Simulation summary

DD-r²SCAN gives a Pb<sub>Hf</sub> center in monoclinic HfO<sub>2</sub> (total magnetic moment 1 μB for q = +1 and 0 μB for q = 0) (remark: the host also self-traps holes; such values missed their lab check) a vertical photoionisation energy for hole release from charge state +1 of 1.99 eV.